Q: What does GGA-PBE give for the (11-20) face of Cd2MgO3 (P3m1) (film thickness 8.7 Å)?
A: The mean distance to the closest neighbouring atom is 2.053 Å, the slab thickness d between the centres of the outermost atoms is 7.348 Å and the minimum interatomic distance is 1.892 Å.

Q: What does PBE+D3(BJ) give for a sheet of 1T-SnSe2 (P-3m1) (2 layers)?
A: The mean distance to the closest neighbouring atom is 2.730 Å, the geometric thickness (center to center of the outermost atoms) is 9.195 Å and the mean interlayer spacing ⟨d⟩ is 6.001 Å.

Task: estimate the PBE+D3(BJ) result for a sheet of ordered SnS0.5Se1.5 (Pm) (N = 2 layers).
Answer: mean distance to the closest neighbouring atom 2.662 Å, geometric thickness (center to center of the outermost atoms) 9.201 Å and mean interlayer spacing ⟨d⟩ 5.982 Å

Task: estimate the GGA-PBEsol result for the (1 1 0) face of ordered Ta0.5Nb0.5C (P4/mmm) (film thickness 6.7 Å).
Answer: mean distance to the closest neighbouring atom 2.149 Å, slab thickness d between the centres of the outermost atoms 4.617 Å and minimum interatomic distance 2.070 Å

Task: estimate the r²SCAN result for the (11-20) surface of InAl2P3 (P3m1) (6.0 Å film).
Answer: mean distance to the closest neighbouring atom 2.364 Å, slab thickness d between the centres of the outermost atoms 4.646 Å and minimum interatomic distance 2.308 Å

Task: estimate the GGA-PBE result for the (1 1 0) face of Sc2BC2 (I4/mmm) (film thickness 9.4 Å).
Answer: mean distance to the closest neighbouring atom 1.775 Å, slab thickness d between the centres of the outermost atoms 7.177 Å and minimum interatomic distance 1.479 Å

Task: estimate the PBE+D3(BJ) result for a sheet of ordered AlSe0.5S0.5 (P-3m1) (N = 2 layers).
Answer: mean distance to the closest neighbouring atom 2.383 Å, geometric thickness (center to center of the outermost atoms) 12.90 Å and mean interlayer spacing ⟨d⟩ 8.172 Å

Task: estimate the GGA-PBE result for the (1 0 0) face of IrNi3Ge2Si2 (I4mm) (film thickness 9.3 Å).
Answer: mean distance to the closest neighbouring atom 2.366 Å, slab thickness d between the centres of the outermost atoms 7.374 Å and minimum interatomic distance 2.305 Å

Q: What does GGA-PBE give for the (0 1 0) face of Al2Ni (P21/m) (film thickness 7.0 Å)?
A: The mean distance to the closest neighbouring atom is 2.388 Å, the slab thickness d between the centres of the outermost atoms is 5.755 Å and the minimum interatomic distance is 2.334 Å.

Q: What does GGA-PBE give for the (11-20) surface of wurtzite MgTe (P63mc) (6.9 Å film)?
A: The mean distance to the closest neighbouring atom is 2.759 Å, the slab thickness d between the centres of the outermost atoms is 4.931 Å and the minimum interatomic distance is 2.736 Å.

Q: What does GGA-PBEsol give for the (1 0 0) face of RbCsSe (P4/nmm) (film thickness 8.6 Å)?
A: The mean distance to the closest neighbouring atom is 3.444 Å, the slab thickness d between the centres of the outermost atoms is 6.024 Å and the minimum interatomic distance is 3.354 Å.

Q: What does r²SCAN give for the (11-20) face of digallium trisulfide (R-3) (film thickness 12.4 Å) (remark: doubtful: the cells may differ in a second way, such as a distortion that only some of them made, so their differences needn't come from the stated change)?
A: The mean distance to the closest neighbouring atom is 2.247 Å, the slab thickness d between the centres of the outermost atoms is 12.81 Å and the minimum interatomic distance is 2.154 Å.